crystal  space group  system  functional  work function [eV]
Hf3Zr3GaSb2  P-62m  (11-20) surface, ending in 2 Hf over GaSb2  DFT-r2SCAN  3.31
intermetallic RuRh4Al5  P4/mmm  (1 0 0) slab, RuRh4 termination above 5 Al  DFT-r2SCAN  4.17
IrGe  Pnma  (011) surface, ending in Ge over Ir  DFT-r2SCAN  4.74
hexagonal RuZrAs  -  (10-10) slab, RuZrAs termination above Ru  DFT-r2SCAN  4.24
Eu2SiN3  Cmce  (021) surface, ending in EuN over EuN  DFT-r2SCAN  2.39
scandium nickel silicide (ScNiSi)  Pnma  (0 0 1) slab, Sc termination above Si  DFT-r2SCAN  3.15
intermetallic Y7Rh3  P6_3mc  (10-11) slab, 3 Y termination above Y  DFT-r2SCAN  2.77
ruthenium oxide (Ru2O5)  C2/c  (2 0 -1) slab, O (out of 5 O) termination above half a plane of Ru, 4 O (out of 5 O) and 2 Ru  DFT-r2SCAN  6.49
strontium iron rhodium oxide (Sr3FeRhO7)  I4mm  (1 0 3) slab, O termination above O  DFT-r2SCAN  5.39
intermetallic ThCoGa  P-62m  (11-21) slab, Ga termination above Co  DFT-r2SCAN  3.78
iron copper germanide (Fe2CuGe2)  Pmma  (0 1 0) slab, Fe2Ge termination above CuGe  DFT-r2SCAN  4.51
L10 iron palladium  -  (1 0 0) slab, Pd termination above Fe  DFT-r2SCAN  4.13
cubic nickel diphosphide  Pa-3  (1 1 1) slab, 3 P termination above P  DFT-r2SCAN  5.10
intermetallic IrIn3  P4_2/mnm  (1 1 1) slab, 2 In termination above Ir  DFT-r2SCAN  4.31
YZrAs2  R-3m  (10-11) surface, ending in As over Zr  DFT-r2SCAN  5.13
intermetallic Mg13Al14  Im-3m  (1 0 0) slab, Al termination above 4 Al  DFT-r2SCAN  3.90
titanium silicide (Ti5Si)  R32  (01-12) slab, Ti termination above Ti and Ti  DFT-r2SCAN  3.68
intermetallic Gd2Tl  P6_3/mmc  (0001) slab, GdTl termination above Gd  DFT-r2SCAN  3.47
β′-ZnCu  -  (1 0 0) slab, Zn termination above Cu  DFT-r2SCAN  3.85
manganese rhodium germanide (MnRhGe)  Ima2  (0 1 1) slab, 2 Rh termination above 2 Ge, Mn and Mn  DFT-r2SCAN  4.57
intermetallic CaMgPb  Pnma  (1 0 1) slab, Pb termination above Ca  DFT-r2SCAN  3.07
tetragonal triiron boride  I-4  (1 0 1) slab, B termination above Fe  DFT-r2SCAN  4.55
intermetallic MnFeAl2  Pmmm  (0 0 1) slab, half a plane of Mn termination above Al  DFT-r2SCAN  3.81
intermetallic W6Fe7  R-3m  (0001) slab, W termination above Fe  DFT-r2SCAN  4.65
scandium ruthenium carbide (Sc3RuC4)  C2/m  (2 0 -1) slab, half a plane of Sc termination above 2 C, Sc and Ru  DFT-r2SCAN  3.69
Co2HfGa  Fm-3m  (100) surface, ending in half a plane of Co over HfGa  DFT-r2SCAN  4.17
ZrRh  Cmcm  (010) surface, ending in Zr over Rh  DFT-r2SCAN  3.77
intermetallic SrIn4  I4/mmm  (1 0 1) slab, half a plane of Sr termination above In  DFT-r2SCAN  3.21
manganese palladium sulfide (MnPd5S)  P4/mmm  (0 0 1) slab, half a plane of S termination above 2 Pd  DFT-r2SCAN  5.31
Al3IrNiCoZr3  P-6  (11-21) slab, NiAl termination above Zr  DFT-r2SCAN  4.32
Ti4SiN3  P6_3/mmc  (0001) slab, Si termination above Ti  DFT-r2SCAN  5.68
YCo2Si  Cmcm  (010) surface, ending in half a plane of Y over Si  DFT-r2SCAN  3.11